Simulation summary

1. V3Pd2 [I4/mmm]: DFT-HSE06 (remark: doubtful: it includes the strain energy of another functional's geometry) ΔE_f -0.29 eV/atom